1. InAl3As4 in P-43m, Ca on Al's site, an ordered alloy: HSE closest calcium–arsenic distance, charge state 0 2.77 Å, displacement of Ca from the lattice site in charge state 0 0.33 Å, closest calcium–arsenic distance, charge state -1 2.75 Å, displacement of Ca from the lattice site in charge state -1 0.03 Å